Computed values

Crystal	Space group	Case	Functional	Remark	Result
SrLaAlTiO<sub>6</sub> (210) surface	F-43m	-	r²SCAN	-	specific surface energy 1.71 J m⁻²
half-Heusler NbIrSn	-	-	r²SCAN	-	bulk modulus 187 GPa
cesium sodium gallium antimonide (CsNaGa<sub>2</sub>Sb<sub>8</sub>)	Pmn2<sub>1</sub>	-	HSE	-	calculated minimum direct energy gap 0.81 eV
barium lead hafnium sulfide (BaPbHf<sub>2</sub>S<sub>6</sub>)	Pmn2<sub>1</sub>	-	HSEsol	without LO-TO splitting	highest optical phonon frequency at Γ 433 cm^-1
intermetallic Zr<sub>6</sub>PtPb	Pm-3	-	r²SCAN	-	300 K resistivity of 8-nm-wide square nanowires calculated with the r²SCAN functional 98.7 micro-ohm cm
CuMoO<sub>4</sub>-III	-	-	Boltzmann equation in the hybrid HSE06	without scattering by spins	ratio of largest to smallest principal lattice thermal conductivity at 300 K from the phonon Boltzmann equation at the HSE06 level 4.35; smallest principal value of the HSE06 BTE lattice thermal conductivity tensor at 300 K 1.91 W/(m·K); average κ<sub>L</sub> at 300 K (HSE06, BTE) 5.66 W/(m·K)
intermetallic FeIr<sub>5</sub> (111) surface	Cmmm	-	r²SCAN	-	work function φ 4.92 eV
barium aluminum germanide (BaAlGe)	P6<sub>3</sub>/mmc	-	PBEsol with the coupling to phonons	-	Sommerfeld coefficient 7.93 mJ/(mol K²)
indium iridium sulfide (InIrS<sub>3</sub>)	I4<sub>1</sub>/amd	-	GGA-PBEsol	-	theoretical density 6.47 g/cm3; decomposition energy ΔE<sub>d</sub> (compound minus competing phases) 22 meV per atom
Al7BN8	P3m1	-	r²SCAN	-	ion-clamped dielectric constant (r²SCAN) 4.33
V<sub>3</sub>BC<sub>2</sub>	Cmcm	-	r²SCAN	-	E<sub>form</sub> -0.67 eV atom⁻¹
BaIr2Sn2	P21/c	-	r²SCAN	-	theoretical density 9.85 g/cm3; atomisation energy per atom 5.04 eV atom⁻¹; density of states at the Fermi level 0.417 per eV per atom
KBaBi	P63/mmc	-	r²SCAN	-	ion-clamped dielectric constant (r²SCAN) 8.75
K<sub>2</sub>Na<sub>2</sub>ScIn<sub>3</sub>O<sub>8</sub>	R-3m	wavelength: 248, thickness: 2000, diameter: 50, bias: 3, gap: HSE06, bands: semilocal	AMSET (on r2SCAN's bands)	-	photodiode electron mobility μ<sub>n</sub> 111.6 cm²/Vs; hole mobility in the photodiode 3.3 cm²/Vs
KAlHF<sub>3</sub>	Cmmm	-	HSE	-	calculated band gap 8.24 eV
RhTiSbO<sub>6</sub>	P4<sub>2</sub>nm	-	r²SCAN	-	orientationally averaged coefficient of linear thermal expansion α<sub>L</sub> at 300 K from fully quasiharmonic r²SCAN calculations 3.9 ×10⁻⁶ K⁻¹; absolute ratio of negative- to positive-Grüneisen mode contributions to thermal expansion at 300 K, calculated with r²SCAN 6 %; r2SCAN-calculated κ<sub>ph</sub>/CLTE at T = 300 K 5.38 MW/m